Computed values

Crystal  Symmetry  Case  Theory  Remark  Result
SiO2 on the polar faces of 4H-SiC  -  Si atom (bonded to 3 O at 1.62 to 1.65 Å; 1.4 Å from the defect's centre; 3.1 Å into the amorphous SiO2 from the interface at the C face (000-1) of 4H-SiC) at an O vacancy (charge 0; 3.8 Å into the amorphous SiO2 from the interface at the C face (000-1) of 4H-SiC) in a stack  r2SCAN ΔSCF on HSE06 geometries  atoms' shifts narrowly missed their lab check; one small model of the interface; the frozen core made Si's shifts 12% too large in test molecules; includes this model's interface dipole  shift in the silicon 2p core-electron binding energy from its mean inside the pristine 4H-SiC 1.83 eV
gas-phase reaction MoOCl4 + SiF(OH)(OSiH3)2 → Mo(OSiF(OSiH3)2)(OH)Cl4  -  second reactant: a molecular model of a silanol beside a fluoride; surface modeled: silica  transition-state theory with Eckart tunneling on PBE0-D3(BJ)//ωB97X-D3(BJ) (ωB97X-V for some structures)  not checked against measurements  log10(k<sub>∞</sub>/cm³ molecule⁻¹ s⁻¹) at 100 °C -28.4; log10(k<sub>∞</sub>/cm³ molecule⁻¹ s⁻¹) at 200 °C -26.0; log10(k<sub>∞</sub>/cm³ molecule⁻¹ s⁻¹) at 300 °C -24.4; log10(k<sub>∞</sub>/cm³ molecule⁻¹ s⁻¹) at 400 °C -23.3
amorphous Ga2O3  -  O atom (bonded to 3 Ga at 1.81 to 1.92 Å), defect-free, quenched sample 3  LAK on r2SCAN geometries  such values missed their lab check; a learned potential made the glass  ¹⁷O quadrupolar coupling constant C_Q 4.08 MHz
P21/c monoclinic phase of HfO<sub>2</sub> with Al dopants at 6.25% of cation sites and charge-neutralizing O vacancies at 1.56% of sites  -  in-plane cell vectors of the polar phase's (111) plane scaled by +2% biaxial strain, own orientation of lowest energy, one special quasi-random Hf<sub>30</sub>Al<sub>2</sub>O<sub>63</sub> cell  DFT-PBEsol  not checked against measurements  shortest edge length of the pseudo-cubic unit cell 4.924 Å; intermediate pseudo-cubic cell parameter 5.093 Å; longest cell edge in the pseudocubic setting 5.261 Å
Ru monomer on a monolayer of Co strained pseudomorphically to Cu(100)  -  -  transition-state theory on PBEsol  not checked against measurements; the adatom is metastable, as it's lower once it enters or rearranges the surface; the added element's arrangement is assumed  single-path hopping rate in the most favorable direction at 25 °C 0.0015 s⁻¹; single-path hopping rate in the most favorable direction at 100 °C 1.7 s⁻¹; single-path hopping rate in the most favorable direction at 250 °C 5400 s⁻¹; single-path hopping rate in the most favorable direction at 400 °C 470000 s⁻¹
the gas-phase reaction Al(EtCp) → Al + EtCp  -  -  ωB97M(2)//PBE0-D3(BJ)  not checked against measurements  ΔH_298K of reaction 396.4 kJ/mol
gas-phase dissociative ionization e⁻ + AlH2Ph → AlHPh⁺ + H + 2 e⁻  -  -  PBE0-D3(BJ)//ωB97X-D3(BJ)  not checked against measurements  minimum energy thermochemically required for the reaction at 0 K 9.94 eV
c-indium oxide  -  Be atom occupying an In lattice site (Be<sub>In</sub>), In site with O coordination number 6 and average bond distance 2.19 Å, supercell moment 1 μB for charge 0, 0 μB for charge -1  HSE06 + one-dimensional multiphonon theory  the same atoms are lower as another defect; the carrier changes its orbital on the way; such values missed their lab check badly, and real capture can be far faster  direct MPE electron capture cross section at 300 K (initial charge 0) 2.6e-18 cm²; direct MPE electron capture cross section at 150 K (initial charge 0) 2.6e-18 cm²; direct MPE electron capture cross section at 450 K (initial charge 0) 2.4e-18 cm²; electron trapping coefficient at 300 K via direct multiphonon emission, trap charge state 0 prior to capture 6.5e-11 cm³/s; activation energy of the electron capture cross-section near 300 K, charge state 0 0.00 eV
P_Al at the (211) twin boundary in θ-CuAl<sub>2</sub>  -  area per solute atom of 0.74 nm²  DFT-PBEsol  not checked against measurements; a lower, rearranged form isn't counted  Δ(2γ_int) per solute atom in the Rice-Wang model, solute at its most stable site on either fracture surface (negative = embrittling) -0.38 eV
Ir adatom on the (331) surface of fcc Ir  -  bulk-truncated surface  r2SCAN + transition-state theory with r2SCAN vibrations  this method missed its lab check; may include the magnetism of the slab's underside; uses lower magnetic states in which it wasn't relaxed  log10 of the single-defect diffusivity in the [-110] direction in cm² s⁻¹ at 300 °C -13.1; base-10 logarithm of the surface mass-transport coefficient δD in cm³ s⁻¹ in the [-110] direction at 100 °C -36.6; base-10 logarithm of the surface mass-transport coefficient δD in cm³ s⁻¹ in the [-110] direction at 300 °C -27.4; base-10 logarithm of the surface mass-transport coefficient δD in cm³ s⁻¹ in the [-110] direction at 400 °C -24.9
gallium arsenide (GaAs)  F-43m  [100] tensile test at a constant confining pressure of 4 GPa, other stresses relaxed, stress and strain measured from the hydrostatically compressed state  DFT-r2SCAN  -  volume change at 15% tensile strain 6.5 %; volume change at 17.5% tensile strain 7.9 %; volume change at 20% tensile strain 9.3 %; volume change at 22.5% tensile strain 10.6 %; volume change at 25% tensile strain 11.9 %; volume change at 27.5% tensile strain 12.7 %
a free-standing (110) film of 8 cation layers cut from polar orthorhombic (Pca21) Hf0.5Zr0.5O2  -  polar axis c, Hf and Zr in alternate planes, with 3 × (O replaced by NH) on each face per 37 Å² cell  r2SCAN+rVV10  the same calculation in HSE06 missed its lab check; sensitive to the arrangement of H; the k-mesh can miss a band edge  E<sub>vac</sub> − E<sub>VBM</sub>(bulk) averaged over both surfaces 6.17 eV
Si<sub>2</sub>N<sub>2</sub>O in non-crystalline form  -  reaction Si-N + NH3 → Si-NH2 + H-N of one molecule with one Si-N bond, a single 1.69 Å bond taken as typical, Si under attack has 1 Si–O and 3 Si–N bonds, leaving N bridges 3 Si with angles of 90° and 156° to the attacked bond  r2SCAN+rVV10  a learned potential made the glass  zero-point contribution to the precursor-state energy (referenced to the gas-phase molecule and pristine glass) 0.16 eV
a-InGaZnO (In:Ga:Zn = 1:3:6)  -  O atom (neighbours Ga at 1.82 Å (which has 4 O), Ga at 1.87 Å (4 O), Zn at 2.01 Å (4 O); 2.41 Å from the defect) at interstitial H (charge -1; as H on metal; nearest metals Ga at 1.7 Å, Zn at 1.8 Å, Ga at 2.2 Å, Ga at 2.6 Å and In at 3.5 Å)  DFT-r2SCAN  not checked against measurements; a learned potential made the glass; usually not the lowest form at this charge; without the cell's charged background, about 0.2 eV higher per unit of positive charge; with the core hole its sign may differ  O 1s binding energy shift in the initial-state approximation, relative to the O mean in the pristine film 0.02 eV; initial-state O 1s core-level binding energy shift relative to the same atom in the defect-free structure -0.43 eV
gas-phase dissociative electron attachment e⁻ + 1-C6H12 → nPr⁻ + allyl  -  parent molecule: 1-hexene, allyl: allyl radical  ωB97M-V//ωB97X-D3(BJ)  not checked against measurements  minimum energy thermochemically required for the reaction at 0 K 3.19 eV
HBr on pristine hexagonal wurtzite ZnO(10-10)  -  coverage 0.75 per nm², reacted: split into Br (on Zn) and H (on O), 1 Br-H bond opened  ωB97M-V//r2SCAN+rVV10  not checked against measurements; other products may be lower  reactive chemisorption energy, gas-phase reference (negative = exothermic) -2.49 eV
non-crystalline Si<sub>3</sub>N<sub>4</sub> with 4.3 surface NH<sub>2</sub> and 4.3 surface NH per square nanometer  -  reaction N-H* + Ru(EtCp)2 → N-Ru(EtCp)* + EtCpH (Ru(EtCp)2 = bis(ethylcyclopentadienyl)ruthenium) at a full inhibitor layer of trichloro(propyl)silane (bound by Si(nPr)Cl3 + H* → SiC3H7Cl2* + HCl; 2.6 per nm²), 1.16 nm² supercell  r2SCAN+rVV10  not checked against measurements; its edge-sharing tetrahedra may be unusually reactive; one patch of a glass that a learned potential made; the slab has a lower form  final-state energy with products adsorbed, relative to reactants at infinite separation 2.15 eV; reaction energy between isolated reactants and isolated products 2.32 eV
reaction SnH<sub>2</sub>I(g) → SnH<sub>2</sub>(g) + I(g)  -  -  PBE0-D3(BJ)//ωB97X-D3(BJ)  not checked against measurements  bond dissociation energy at 0 K 1.86 eV
aqueous conversion of [RuO3(OH)2]²⁻ (trigonal bipyramidal, triplet) to [RuO4]²⁻ (tetrahedral, triplet)  -  liquid water as the balancing species  r2SCAN-D4/SMD//B3LYP-D4 with no outer waters  not checked against measurements  change in standard Gibbs free energy at 25 °C 16.2 kJ/mol
isolated neutral S–Se diatomic system  -  state: lowest found, ratio: interaction energy / unscreened nuclear repulsion energy  scalar-relativistic r2SCAN  not checked against measurements  screening function φ(1.1 Å) 0.00869; screening function φ(1.2 Å) 0.00591; screening function φ(1.3 Å) 0.00376; screening function φ(1.4 Å) 0.00217; screening function φ(1.5 Å) 0.00101; screening function φ(1.6 Å) 0.000191
ruthenium (Ru)  P6<sub>3</sub>/mmc  atomic H adsorbate on the (0001)-oriented surface, unreconstructed, with the B step (close-packed, with a triangular microfacet), on the vicinal (01-19) surface with terraces 10.5 Å wide on average, between A and B steps in turn, one H per 8.1 Å of step, with H at the step, bonded to 2 Ru of the step's edge and 1 Ru of the step's foot  DFT-PBEsol  -  height h above the ideal (unrelaxed) step edge -0.22 Å; signed horizontal distance from the ideal, unrelaxed step edge (downhill positive) 1.14 Å; shortest H-Ru interatomic distance 1.88 Å
reaction tmm* → CH2C(CH)CH2* + H* on N-terminated ε-TaN(10-11)  -  tmm: trimethylenemethane  r2SCAN+rVV10//rev-vdW-DF2  not checked against measurements  energy of reaction with all species adsorbed separately -0.29 eV
bare W(110) surface  -  (cyclopentadienyl)trimethoxohafnium adsorbed on a full inhibitor layer of acetylacetone (enol) (bound by Hacac → C5H7O2* + ½ H2; 2.7 per nm²), 1.48 nm² supercell, gas pressure 10 Pa  transition-state theory on optB88-vdW//r2SCAN+rVV10  not checked against measurements; with estimated vibrations  lg θ<sub>eq</sub> for molecular adsorption at 250 °C, with no reactions considered -7.8
otherwise hydrogen-terminated 4H-SiC(11-20) surface  -  band of the C-Si stretch of SiH3 bonded to C (mixed with the motion of the slab's own bonds; one mode per cell) at the reacting site after the step SiH4(g) → SiH3* + H* (at two bonded surface atoms (bare Si and bare C)), cell area 1.1 nm²  r2SCAN+rVV10  not checked against measurements; the product may have lower forms  infrared intensity per cell for polarization perpendicular to the surface 11 km/mol
attack of aqueous F⁻ on the oxide of SiGe (modeled by the Ge(OH)<sub>2</sub>F-OSiH<sub>3</sub> cluster) with rupture of the Ge–O bond  -  with 3 extra explicit water molecules and 1 M etchant, via an associative route  ωB97M-V/SMD//B3LYP-D4  this method missed its lab check; the change with temperature is unreliable  Gibbs free energy barrier at 80 °C (largest rise from the reactants or any preceding minimum) 57.3 kJ/mol; per-bond log10 TST rate (rate in s⁻¹) for 1 M etchant at T = 80 °C 4.4
second transition state in the aqueous cleavage of the Si-Si bond of SiH2(OH)-SiH2SiH3 (a cluster model of silicon) by OH⁻  -  3 further explicit waters, etchant at 1 mol/L, associative path; at this point: Si-Si breaks  B3LYP-D4/C-PCM  -  Si–Si distance to the leaving group 2.897 Å; imaginary frequency magnitude 73 cm^-1
tetragonal HfO<sub>2</sub>:Ti (P42/nmc, Ti at 6.25% of cations)  -  in-plane cell vectors of the polar phase's (111) plane scaled by +1% biaxial strain, own orientation of lowest energy, one special quasi-random Hf<sub>30</sub>Ti<sub>2</sub>O<sub>64</sub> cell  DFT (LDA)  not checked against measurements; the tetragonal cell is distorted, and is tetragonal only on average  calculated band gap E<sub>g</sub> (counting any defect levels) 3.3 eV
Hf adatom on the Al-terminated D0_22-Al<sub>3</sub>Hf(101) surface  -  unreconstructed, termination with the lowest surface energy  RPBE + transition-state theory with r2SCAN vibrations  the same calculation in r2SCAN missed its lab check on pure metals' adatoms; its lowest form is Hf on Al's site plus Al adatom  log10 of the single-defect diffusivity in the [010] direction in cm² s⁻¹ at 300 °C -11.0; decimal logarithm of the thickness-weighted surface mass diffusivity δD in cm³/s at 100 °C, [010] direction, in the stoichiometric crystal -40.0; decimal logarithm of the thickness-weighted surface mass diffusivity δD in cm³/s at 300 °C, [010] direction, in the stoichiometric crystal -29.8; decimal logarithm of the thickness-weighted surface mass diffusivity δD in cm³/s at 400 °C, [010] direction, in the stoichiometric crystal -27.0
amorphous HfO<sub>2</sub> with a surface OH density of 6.7 nm⁻²  -  C atom (in C6H18HfN3; bonded to 3 H and N; one of 6 alike) of the adsorbed product of the step O-H* + Hf(NMe2)4 → O-Hf(NMe2)3* + HNMe2, areal coverage of 0.84 per square nanometer  r2SCAN on r2SCAN+rVV10 geometries  one small patch, and a learned potential made the glass; the product may have lower forms  initial-state Bader charge of C (no core hole) 0.39 e; q<sub>Bader</sub>(C) with the core hole (hole charge included) -0.74 e; gain in QTAIM electron population of the adsorbate due to the core hole (exaggerates the charge transfer) 0.15; spread of the C 1s initial-state shifts across like atoms (highest minus lowest) 0.36 eV
am-InGaZnO<sub>4</sub>  -  Ga atom (bonded to 4 O; 2.94 Å from the defect) at interstitial H (charge -1; as a hydroxyl; nearest metals Zn at 2.3 Å, Ga at 2.5 Å, Zn at 2.8 Å, Ga at 2.9 Å and Ga at 3.2 Å)  DFT-r2SCAN  such values missed their lab check; a learned potential made the glass; it may ionize in a larger cell; metals trap two of the electrons, and in HSE06 such forms are almost never as stable as charge +1; includes a lasting rearrangement of the glass  ⁷¹Ga NMR quadrupolar coupling parameter C_Q -13.4 MHz; quadrupolar asymmetry 0.67
amorphous In-Ga oxide (In:Ga = 3:1)  -  O atom (bonded to 4 In; 2.39 Å from the defect) at interstitial H (charge -1; as H on metal; nearest metals Ga at 1.7 Å, In at 1.7 Å, Ga at 2.6 Å, In at 2.9 Å and In at 3.4 Å)  HSE06 on r2SCAN geometries  such values missed their lab check; a learned potential made the glass; usually not the lowest form at this charge; includes a lasting rearrangement of the glass  ¹⁷O quadrupolar coupling constant C_Q -2.19 MHz
silanol-terminated alpha-quartz SiO<sub>2</sub> (0001) surface, 9.7 OH nm⁻², all geminal  -  etch step (*O)Si(OH)3 + HCOOH(g) → *OH + Si(OCHO)(OH)3(g) (HCOOH breaking the last Si-O back bond; once the site has reacted with 1 H2O), 1.44 nm² surface cell  r2SCAN+rVV10  not checked against measurements  E<sub>ads</sub> of the reactant prior to reaction (more negative = stronger binding) -0.76 eV; ΔE (separated reactants → separated products) 0.99 eV; ΔE from separated reactants to adsorbed products, prior to desorption -0.23 eV; ΔE<sub>des</sub> of the gaseous product 1.22 eV